Computed values

According to DFT-LDA, Al3Co5FeSi3 [Imm2, orthorhombic] has a magnetization M of 0.19 μ_B/atom. At the DFT (PBEsol) level, NaInTe2 [P-4m2] shows a bulk modulus of 25 GPa. According to DFT-LDA, Cs2GeF2Cl4 [I4/mmm] (+3% biaxial strain in the (001) plane, other dimensions held) has a calculated Eg (direct) of 3.066 eV. At the PET-OMAD-S (machine-learned potential) level, AgCuZnSiS4 [I-4] (remark: without LO-TO splitting) shows a highest optical phonon frequency at Γ of 488 cm-1. According to r2SCAN meta-GGA, Cl4Cs2InK [P2/m, monoclinic] has an average electron effective mass of 0.68 mₑ. At the r2SCAN+D3(BJ)-ATM level, SnPt3S8 [C2/m] shows a cell volume per atom of 20.2 Å³ per atom. According to r2SCAN+rVV10, Ca2LaNbO6 [I4/m, tetragonal] has a formation energy from the elements of -3.21 eV per atom. At the DFT (PBEsol) level, LaCuSb [P-6m2] (on the lattice of LaPtSb) (remark: without LO-TO splitting) shows a highest optical phonon frequency at Γ of 179 cm-1. According to HSE06 hybrid DFT, LaPt3 [Pm-3m, cubic] (remark: doubtful) has a mean carrier speed at the Fermi energy of 5.015 10⁵ m/s. According to HSE06 hybrid DFT, Al2EuNiZn [I4mm, tetragonal] has an isotropic aggregate VS of 2.167 km/s and a ΘD (elastic) of 270.4 K. According to rev-vdW-DF2, Au2Ti3W3 [R32, rhombohedral] has an average DOS within approximately ±0.2 eV of the Fermi level of 0.984 states/eV per atom. According to DFT (PBEsol), C3W2Zr2 [R-3m, rhombohedral] has a c33 of 483.6 GPa, a c44 of 123.4 GPa, a Poisson's ratio (Hill) of 0.279, a polycrystalline longitudinal elastic wave velocity vl of 6.489 km/s, an isotropic aggregate VS of 3.594 km/s and a ΘD (elastic) of 514.8 K. At the DFT (PBEsol) level, Mg5S2SeTe2 [R3m] (remark: without LO-TO splitting) shows a highest optical phonon frequency at Γ of 368 cm-1. According to DFT-LDA, BaWO4 [I41/amd] has a cell volume per atom of 18.4 Å³ per atom. According to r2SCAN meta-GGA, CoNb3 [Pm-3n, cubic] has a cell volume per atom of 16.2 Å³ per atom. At the DFT (PBEsol) level, NRuW [Imma, orthorhombic] shows a cell volume per atom of 11.5 Å³ per atom. According to PET-OMat-S (machine-learned potential), RuW5 [Cmmm, orthorhombic] has a min. optical phonon freq. at Γ (imag. as negative) of 102.6 cm-1. At the HSEsol level, HfZrSnC [P-3m1] shows a min. optical phonon freq. at Γ (imag. as negative) of 63.58 cm-1. At the PET-OMAD-S (machine-learned potential) level, ordered Mg0.5Cd0.5GeP2 [I-4, tetragonal] shows a VRH shear modulus G of 31.37 GPa, an aggregate Young's modulus Y (VRH) of 81.85 GPa, a maximum zone-centre vibrational frequency of the computational cell of 374.6 cm-1, a mixing enthalpy with respect to I-42d MgGeP2 and I-42d CdGeP2 of -1.176 meV/atom, a Poisson's ratio (Hill) of 0.304 and a polycrystalline longitudinal elastic wave velocity vl of 5.399 km/s. At the r2SCAN+D3(BJ) level, Au3Ti [R-3m, rhombohedral] shows a magnetization M of 0.50 μ_B/atom. At the r2SCAN meta-GGA level, Co2Ge [Fm-3m] (remark: doubtful) shows a cell volume per atom of 13.0 Å³ per atom. According to DFT-LDA, MgSiF6 [Fm-3m] has a calculated Eg (direct) of 7.576 eV. At the r2SCAN meta-GGA level, Zn2SiO4 [Fd-3m] (remark: without LO-TO splitting) shows a highest optical phonon frequency at Γ of 829 cm-1. According to HSE06 hybrid DFT, AgCsF6Pb [P312, trigonal] has a calculated Eg (direct) of 3.052 eV.